Formula & Case & Method & Remark & Result \\
\hline
Si(001)-(2×1) surface terminated with hydrogen except at the reaction site & band of the bend of GeH bonded to Ge and two Si (2 modes per cell) at the reacting site after the step SnH4(g) → SnH3* + H* (at the two atoms of one dimer (bare Ge and bare Ge)), slab model with a cell area of 2.4 nm² & DFT (PBEsol) & not checked against measurements; the product may have lower forms; rough, from few k-points & I$_{IR}$ per cell (in-plane, x + y) 650 km/mol \\
hydroxylated α-cristobalite SiO$_{2}$(101) (single silanols, 4.9 OH/nm²) & band of the antisymmetric C-H stretch of CH3 bonded to N (the lower in wavenumber of 2 such; 3 modes per cell) at the reacting site after the step O-Hf(C5H5)(NMe2)2* → O-HfH(C5H5)(NMe2)* + MeN=CH2 (earlier: HfCp(NMe2)3 binds at O-H and loses NMe2 as HNMe2), slab model with a cell area of 1.6 nm² & rev-vdW-DF2 & not checked against measurements; the product may have lower forms & out-of-plane IR intensity per cell 4.8 km/mol \\
β-Si3N4(0001) with 6.0 NH2 and 6.0 NH per nm² & band of the N-H stretch of hydrogen-bonded NH2 bonded to two Si (the higher in wavenumber of 2 such; one mode per cell) at the reacting site after the step N-H* + MoCl5 → N-MoCl4* + HCl, 1.5 nm² cell & rev-vdW-DF2 & not checked against measurements; the product may have lower forms & out-of-plane IR intensity per cell 99 km/mol \\
GaN(0001), with NH2 on three in four of the top Ga atoms and NH3 on the rest & band of the N-H stretch of hydrogen-bonded NH3 bonded to Ga (the 3rd highest in wavenumber of 3 such; 3 modes per cell), 1.0 nm² cell & DFT (PBEsol) & not checked against measurements; the slab has an unscreened polarization field; rough, from few k-points & I$_{IR}$ per cell (in-plane, x + y) 3900 km/mol \\
hydroxylated α-Al$_{2}$O$_{3}$(0001) with a bridging OH density of 15.3 nm⁻² & band of the O-H stretch of hydrogen-bonded OH bonded to two Al (one mode per cell) at the reacting site before the step O-MoF5* + H2O → O-MoF4(OH)* + HF (earlier: MoF6 binds at O-H and loses F as HF), slab model with a cell area of 1.4 nm² & DFT (PBEsol) & not checked against measurements & out-of-plane IR intensity per cell 55 km/mol \\